Computed values

r2SCAN predicts that the bound O–vacancy pair, with the vacancy on the V site, in divanadium nitride [P-31m] (O coordinated by 5 V and 2 N) has a minimum O-V distance of 1.97 Å, a minimum O-N distance of 2.42 Å and a distance from O to the nearest ideal V lattice site (vacant) of 1.94 Å.